DFT results

BaNiO2 (Pmmm) by r2SCAN+U -> largest atomic magnetic moment 1.58 μ_B, μ_0M 0.00 T, E(lowest non-FM order) − E(FM) -130 meV per magnetic atom
Rb3Mn4F12 (P4/mmm) by r2SCAN+U -> largest atomic magnetic moment 4.06 μ_B, μ_0M 0.77 T, absolute spin polarisation at the Fermi level 100 %, E(lowest non-FM order) − E(FM) 14 meV per magnetic atom
CoHf2O5 (Cmcm) by PBE -> largest atomic magnetic moment 2.42 μ_B, μ_0M 0.00 T, E(lowest non-FM order) − E(FM) -23 meV per magnetic atom
MnTiO4 (Pmmm) by r2SCAN+U -> largest atomic magnetic moment 2.62 μ_B, μ_0M 0.00 T, E(lowest non-FM order) − E(FM) -8.9 meV per magnetic atom
Co2Ge3Se4S4 (I-4) by r2SCAN -> largest atomic magnetic moment 2.24 μ_B, μ_0M 0.00 T, E(lowest non-FM order) − E(FM) -120 meV per magnetic atom
Co5S4 (P-43m) by r2SCAN -> largest atomic magnetic moment 2.10 μ_B, μ_0M 0.57 T, absolute spin polarisation at the Fermi level 98 %
Ni2MnGa (I4/mmm) by r2SCAN -> largest atomic magnetic moment 3.62 μ_B, μ_0M 1.15 T, absolute spin polarisation at the Fermi level 2 %, E(lowest non-FM order) − E(FM) 32 meV per magnetic atom; vs expt.: Ni2MnGa (Fm-3m): ordered moment 2.27 μB (for Mn, 230 K, Mn on Mn site); Ni2MnGa (Heusler, Fm-3m): saturation magnetisation 0.603 T (290 K)
LiEu2CuSb2 (Pmma) by r2SCAN -> largest atomic magnetic moment 6.91 μ_B, μ_0M 1.07 T, absolute spin polarisation at the Fermi level 99 %, E(lowest non-FM order) − E(FM) 8 meV per magnetic atom
lithium iron dioxide (LiFeO2) (C2/m) by r2SCAN+U -> largest atomic magnetic moment 3.87 μ_B, μ_0M 0.00 T, E(lowest non-FM order) − E(FM) -133 meV per magnetic atom; vs expt.: LiFeO2 (tetragonal, I41/amd): ordered moment 4.5 μB (for Fe, 77 K)
CdMn2SnS4 (Cmmm) by r2SCAN -> largest atomic magnetic moment 4.46 μ_B, μ_0M 0.00 T, E(lowest non-FM order) − E(FM) -49 meV per magnetic atom
Cs2RbNiO3 (Amm2) by r2SCAN -> largest atomic magnetic moment 1.67 μ_B, μ_0M 0.00 T, E(lowest non-FM order) − E(FM) -5 meV per magnetic atom
RbCaU2S4 (R-3m) by PBE -> largest atomic magnetic moment 2.31 μ_B, μ_0M 0.35 T, absolute spin polarisation at the Fermi level 80 %, E(lowest non-FM order) − E(FM) 0.0 meV per magnetic atom
K3Mn2F9 (R3m) by r2SCAN+U -> largest atomic magnetic moment 3.98 μ_B, μ_0M 0.43 T, E(lowest non-FM order) − E(FM) 0.0 meV per magnetic atom
SmMnCoSiC (C2/m) by r2SCAN (remark: 4f moments left out) -> largest atomic magnetic moment 2.45 μ_B, μ_0M 0.00 T, absolute spin polarisation at the Fermi level 0.0 %, E(lowest non-FM order) − E(FM) -30 meV per magnetic atom
Sr4FeOS4 (Cmc21) by r2SCAN -> largest atomic magnetic moment 3.05 μ_B, μ_0M 0.00 T, E(lowest non-FM order) − E(FM) -134 meV per magnetic atom
NaVH4 (P-6) by r2SCAN -> largest atomic magnetic moment 1.75 μ_B, μ_0M 0.00 T, E(lowest non-FM order) − E(FM) -193 meV per magnetic atom
Rb2MnVF6 (Fm-3m) by PBE -> largest atomic magnetic moment 4.16 μ_B, μ_0M 0.15 T, E(lowest non-FM order) − E(FM) -27 meV per magnetic atom
Cs14Cu11O13 (P1) by r2SCAN (remark: the magnetic order is undecided) -> largest atomic magnetic moment 0.50 μ_B, μ_0M 0.01 T, E(lowest non-FM order) − E(FM) 0.0 meV per magnetic atom
CoMnIn2O6 (P2_1/c) by r2SCAN+U -> largest atomic magnetic moment 2.75 μ_B, μ_0M 0.66 T, E(lowest non-FM order) − E(FM) 9 meV per magnetic atom
RaMn2Bi2 (P-3m1) by r2SCAN -> largest atomic magnetic moment 4.38 μ_B, μ_0M 0.00 T, E(lowest non-FM order) − E(FM) -164 meV per magnetic atom
LaCo6 (C2/m) by PBE -> largest atomic magnetic moment 1.63 μ_B, μ_0M 0.90 T, absolute spin polarisation at the Fermi level 53 %, E(lowest non-FM order) − E(FM) 15 meV per magnetic atom
TiAuAl (P6_3/mmc) by r2SCAN -> largest atomic magnetic moment 0.81 μ_B, μ_0M 0.00 T, absolute spin polarisation at the Fermi level 0.0 %, E(lowest non-FM order) − E(FM) -13 meV per magnetic atom
iron(II) chloride (FeCl2) (C2/m) by r2SCAN+U (remark: the magnetic order is undecided) -> largest atomic magnetic moment 3.63 μ_B, μ_0M 0.00 T, E(lowest non-FM order) − E(FM) 0.0 meV per magnetic atom; vs expt.: FeCl2 (hexagonal, R-3m): ordered moment 4.4 μB (for Fe, neutron diffraction); FeCl2 (phase not stated): saturation magnetisation 0.758 T (single crystal, along c, 1.3 K, field-induced saturation of a metamagnet)
CoPt2Be (P4/mmm) by PBE -> largest atomic magnetic moment 2.05 μ_B, μ_0M 0.56 T, absolute spin polarisation at the Fermi level 42 %, E(lowest non-FM order) − E(FM) 35 meV per magnetic atom